Calculations on CsCaSbBr6 (P312) with optB88-vdW (remark: doubtful: it includes the strain energy of another functional's geometry) yield a formation energy per atom of -1.66 eV atom⁻¹.